Simulation summary

compound, space group, method, formation energy per atom [eV per atom], experiment
LaPO4, P21/c, r2SCAN+D4, -3.3, "formation enthalpy -1912.5 kJ/mol (monoclinic, 298 K)"